1. intermediate of the gas-phase reaction Mo(N(CH3)2)4 + Si(NH2)4 → Mo(N(CH3)2)3(NH2) + Si(NH2)3(N(CH3)2), singlet, with both the old and the new bonds; second reactant: a molecular model of an amino group; surface modeled: silicon nitride: ωB97X-D3(BJ) (remark: spin-contaminated) Mo-N internuclear distance for the bond broken in going from reactants to products 2.25 Å, MBO(Mo–N) for the bond broken during the reaction 0.37, Si-N internuclear distance for the bond broken in going from reactants to products 1.81 Å, MBO(Si–N) for the bond broken during the reaction 0.94, d(Mo–N) for the bond formed by the reaction 2.31 Å, Mo-N Mayer bond order (bond formed by the reaction) 0.39
2. formation of Mo(N(CH₃)₂)F₄ and SiH₃F from MoF₅ and SiH₃N(CH₃)₂ by gas-phase ligand exchange: ωB97X-D3(BJ) r(Mo–N) for the bond formed in the first product 1.86 Å, Mayer bond order of the new Mo-N bond in the first product 1.33, Hirshfeld charge q(Mo) in the first product 0.96 e, d(Si–F) of the new bond in the second product 1.61 Å, MBO(Si–F) for the new bond in the second product 1.06, Hirshfeld charge on Si in the second product 0.43 e
3. gas-phase reaction Mo((CH3)3CN)2(N(CH3)2)2 + SiH3OH → Mo((CH3)3CN)2(N(CH3)2)(OSiH3) + HN(CH3)2, second reactant: a molecular model of a lone silanol, in its smallest model; surface modeled: silica: ωB97X-D3(BJ) internuclear separation of the reacting Mo–N bond in the first reactant 1.96 Å, Mayer bond order (MBO) of the reactive Mo–N bond in the first reactant 0.81, atomic charge of Mo in the first reactant from Hirshfeld population analysis 0.76 e, d(H–O) of the reacting bond in the second reactant 0.96 Å, MBO(H–O) for the reacting bond in the second reactant 0.94
4. reactant complex of the gas-phase reaction Mo(N(CH3)2)4 + C6H5OH → Mo(OC6H5)(N(CH3)2)3 + HN(CH3)2, singlet; second reactant: a molecular model of a phenolic hydroxyl; surface modeled: an oxidised carbon mask, or a resist: ωB97X-D3(BJ) Mo-N internuclear distance for the bond broken in going from reactants to products 1.98 Å, MBO(Mo–N) for the bond broken during the reaction 0.77, H-O internuclear distance for the bond broken in going from reactants to products 0.99 Å, MBO(H–O) for the bond broken during the reaction 0.89, d(Mo–O) for the bond formed by the reaction 3.80 Å, Mo-O Mayer bond order (bond formed by the reaction) 0.00